DFT results

formula, space group, system, method, remark, result
stannite copper magnesium tin sulfide(001) surface, -, -, r2SCAN+rVV10, may be polar, surface energy 1.25 J/m2
La2Ni2Cd3(101) surface, "Cmmm, #65", NM calculation, DFT (r2SCAN), -, surface energy 0.71 J/m2
Zr5Ge4, "P4_12_12, #92", -, DFT (r2SCAN), -, bulk modulus 132 GPa
Co3Ga2Ge, "Cmmm, #65", -, DFT (r2SCAN), -, shear modulus 79 GPa; Young's modulus 208 GPa
SrLuCuS3, Cmcm, -, AMSET (on r2SCAN's bands), -, mobility of electrons in the photodiode 26.9 cm²/(V s); mobility of holes in the photodiode 13.2 cm²/(V s)
Ti3Sn7O20, "Cmmm, #65", -, DFT (r2SCAN), -, lattice thermal conductivity along a at 300 K by the Boltzmann equation in r2SCAN 15.49 W/(m K); lattice thermal conductivity along b at 300 K by the Boltzmann equation in r2SCAN 14.61 W/(m K); lattice thermal conductivity along c at 300 K by the Boltzmann equation in r2SCAN 18.67 W/(m K); free path beyond which half of the heat is carried at 300 K by the Boltzmann equation in r2SCAN 58.8 nm; mean lattice thermal conductivity with one isotope of each element at 300 K by the Boltzmann equation in r2SCAN 16.62 W/(m K); share of the heat-carrying phonons' scattering that is by four-phonon collisions at 300 K by the Boltzmann equation in r2SCAN 3.8 %
Sr2AuIn3, "Cm, #8", -, DFT (r2SCAN), -, volume 28.1 Å³/atom
Sc4CSb2, I4/mmm, -, DFT (r2SCAN), the magnetic order is undecided, largest atomic moment 0.18 μB; magnetisation 0.10 T; size of the spin polarisation at Fermi level 30 %; lead of parallel spins over the best other order 3 meV per magnetic atom